Within LAK on r²SCAN geometries, a Zn atom (bonded to 4 O; to 5 O without the defect; 1.84 Å from the defect) at an O vacancy (charge 0; the missing O was bonded to 2 In and 2 Zn; nearest metals In at 1.4 Å, Zn at 1.8 Å, In at 2.4 Å, Zn at 2.8 Å and In at 3.8 Å) in InGaZnO4 (amorphous) (remark: such values missed their lab check; a learned potential made the glass) is found to have a ⁶⁷Zn quadrupole coupling constant (C_Q) of 17.3 MHz.